Computed values

According to rVV10, a sheet of TeAsCl (space group P63mc) (1 layer) has an energy of cleavage of 0.5 J m⁻².
At the rVV10 level, a sheet of HfW2O8 (space group P-3m1) (3 layers) shows an energy of cleavage of 0.6 J m⁻².
According to r2SCAN+D3(BJ), an isolated sheet of rhombohedral LuH2Br (space group R-3m) (number of layers: 2) has an energy of cleavage of 0.3 J m⁻².
At the r2SCAN+rVV10 level, an isolated sheet of triclinic barium vanadium fluoride BaV2F12 (space group P1) (number of layers: 1) shows an energy of cleavage of 0.2 J m⁻².